formula & symmetry & functional & result \\
\hline
K2Hg2TeO6 & C2/m, monoclinic & r2SCAN & mean Bader basin volume (K) 19.3 Å³; mean Bader basin volume (Hg) 19.5 Å³; mean Bader basin volume (Te) 8.9 Å³; mean Bader basin volume (O) 14.8 Å³ \\
KCo2ScCl8 & C2/m & r2SCAN+U+rVV10 & mean Bader basin volume (K) 22.4 Å³; mean Bader basin volume (Co) 12.9 Å³; mean Bader basin volume (Sc) 9.6 Å³; mean Bader basin volume (Cl) 31.0 Å³ \\
LaMn4Ga8 & I4/mmm, tetragonal & r2SCAN & mean Bader basin volume (La) 21.8 Å³; mean Bader basin volume (Mn) 13.5 Å³; mean Bader basin volume (Ga) 17.5 Å³ \\
CeNiRu2B2 & Cmmm, orthorhombic & r2SCAN & mean Bader basin volume (Ce) 17.2 Å³; mean Bader basin volume (Ni) 11.2 Å³; mean Bader basin volume (Ru) 15.0 Å³; mean Bader basin volume (B) 8.2 Å³ \\
Sr2Ru2Ge2C & C2/m, monoclinic & r2SCAN & mean Bader basin volume (Sr) 18.9 Å³; mean Bader basin volume (Ru) 20.9 Å³; mean Bader basin volume (Ge) 24.7 Å³; mean Bader basin volume (C) 14.2 Å³ \\
AgMgSn2Te4 & P2/m, monoclinic & r2SCAN+rVV10 & mean Bader basin volume (Ag) 20.8 Å³; mean Bader basin volume (Mg) 7.0 Å³; mean Bader basin volume (Sn) 24.0 Å³; mean Bader basin volume (Te) 37.2 Å³ \\
Zr2CuN & Cmcm, orthorhombic & r2SCAN & mean Bader basin volume (Zr) 14.4 Å³; mean Bader basin volume (Cu) 18.9 Å³; mean Bader basin volume (N) 12.2 Å³ \\
Sc4CoGe8 & Pmm2, orthorhombic & r2SCAN & mean Bader basin volume (Sc) 11.4 Å³; mean Bader basin volume (Co) 13.9 Å³; mean Bader basin volume (Ge) 21.4 Å³ \\
HfPdZnAl & F-43m, cubic & r2SCAN & mean Bader basin volume (Hf) 13.8 Å³; mean Bader basin volume (Pd) 22.8 Å³; mean Bader basin volume (Zn) 16.8 Å³; mean Bader basin volume (Al) 10.9 Å³ \\
Y2CoCu & Amm2, orthorhombic & r2SCAN & mean Bader basin volume (Y) 17.6 Å³; mean Bader basin volume (Co) 25.2 Å³; mean Bader basin volume (Cu) 23.6 Å³ \\
Sc3Co2Al & P4/mmm, tetragonal & r2SCAN & mean Bader basin volume (Sc) 11.3 Å³; mean Bader basin volume (Co) 21.5 Å³; mean Bader basin volume (Al) 24.7 Å³ \\
double perovskite Ba2HoNbO6 & - & r2SCAN & mean Bader basin volume (Ba) 22.9 Å³; mean Bader basin volume (Ho) 12.4 Å³; mean Bader basin volume (Nb) 8.7 Å³; mean Bader basin volume (O) 13.9 Å³ \\
Mg2CrIr5B2 & P4/mbm, tetragonal & r2SCAN & mean Bader basin volume (Mg) 5.1 Å³; mean Bader basin volume (Cr) 9.2 Å³; mean Bader basin volume (Ir) 19.5 Å³; mean Bader basin volume (B) 6.3 Å³ \\
ScMn2 & Cmcm, orthorhombic & r2SCAN & mean Bader basin volume (Sc) 12.2 Å³; mean Bader basin volume (Mn) 19.0 Å³ \\
BaZn2Ga2 & I4/mmm, tetragonal & r2SCAN & mean Bader basin volume (Ba) 26.1 Å³; mean Bader basin volume (Zn) 19.1 Å³; mean Bader basin volume (Ga) 22.6 Å³ \\
NaLiHgO2 & P3m1 & r2SCAN & mean Bader basin volume (Na) 7.9 Å³; mean Bader basin volume (Li) 3.2 Å³; mean Bader basin volume (Hg) 20.3 Å³; mean Bader basin volume (O) 15.9 Å³ \\
TlAsP2Se6 & P2_1, monoclinic & r2SCAN+rVV10 & mean Bader basin volume (Tl) 29.7 Å³; mean Bader basin volume (As) 20.7 Å³; mean Bader basin volume (P) 15.0 Å³; mean Bader basin volume (Se) 31.1 Å³ \\
Ag2RhBr6 & P-31m & r2SCAN+rVV10 & mean Bader basin volume (Ag) 18.9 Å³; mean Bader basin volume (Rh) 14.4 Å³; mean Bader basin volume (Br) 30.9 Å³ \\
Sr4Hf3O10 & Cmce, orthorhombic & r2SCAN & mean Bader basin volume (Sr) 17.0 Å³; mean Bader basin volume (Hf) 9.7 Å³; mean Bader basin volume (O) 14.6 Å³ \\
Ca3Au2Ga & P4/mmm, tetragonal & r2SCAN & mean Bader basin volume (Ca) 14.1 Å³; mean Bader basin volume (Au) 33.4 Å³; mean Bader basin volume (Ga) 33.6 Å³ \\
CeSI & Pbca, orthorhombic & r2SCAN+rVV10 & mean Bader basin volume (Ce) 21.1 Å³; mean Bader basin volume (S) 28.6 Å³; mean Bader basin volume (I) 43.1 Å³ \\
Mg2Zr5O12 & P-1, triclinic & r2SCAN & mean Bader basin volume (Mg) 4.9 Å³; mean Bader basin volume (Zr) 10.1 Å³; mean Bader basin volume (O) 13.5 Å³ \\
UHSeS & R3m, rhombohedral & r2SCAN+rVV10 & mean Bader basin volume (U) 17.3 Å³; mean Bader basin volume (H) 5.3 Å³; mean Bader basin volume (Se) 29.4 Å³; mean Bader basin volume (S) 26.6 Å³ \\
Fe5Si3 & Pbam, orthorhombic & r2SCAN & mean Bader basin volume (Fe) 10.7 Å³; mean Bader basin volume (Si) 12.2 Å³ \\
La8Ga2Al & C2/m, monoclinic & r2SCAN & mean Bader basin volume (La) 30.4 Å³; mean Bader basin volume (Ga) 34.1 Å³; mean Bader basin volume (Al) 37.6 Å³ \\
SrRh2Sn4 & Pnma & r2SCAN & mean Bader basin volume (Sr) 17.7 Å³; mean Bader basin volume (Rh) 22.0 Å³; mean Bader basin volume (Sn) 22.8 Å³ \\
C6H13O3P & P2_1/m, monoclinic & r2SCAN+rVV10 & mean Bader basin volume (C) 8.4 Å³; mean Bader basin volume (H) 6.0 Å³; mean Bader basin volume (P) 3.5 Å³; mean Bader basin volume (O) 17.7 Å³ \\
Mg2Hf4CN & P-3m1, trigonal & r2SCAN & mean Bader basin volume (Mg) 9.9 Å³; mean Bader basin volume (Hf) 24.0 Å³; mean Bader basin volume (C) 14.1 Å³; mean Bader basin volume (N) 12.1 Å³ \\
SrCaGe2 & Pmc21 & r2SCAN & mean Bader basin volume (Sr) 20.8 Å³; mean Bader basin volume (Ca) 16.2 Å³; mean Bader basin volume (Ge) 34.9 Å³ \\
MgZrPd & P-62m, hexagonal & r2SCAN & mean Bader basin volume (Mg) 6.2 Å³; mean Bader basin volume (Zr) 17.5 Å³; mean Bader basin volume (Pd) 33.3 Å³ \\
LuPdGe & Imm2 & r2SCAN & mean Bader basin volume (Lu) 14.5 Å³; mean Bader basin volume (Pd) 21.2 Å³; mean Bader basin volume (Ge) 19.7 Å³ \\
Ag3Cd2Cl8 & C2/m & r2SCAN+rVV10 & mean Bader basin volume (Ag) 18.1 Å³; mean Bader basin volume (Cd) 16.1 Å³; mean Bader basin volume (Cl) 28.0 Å³ \\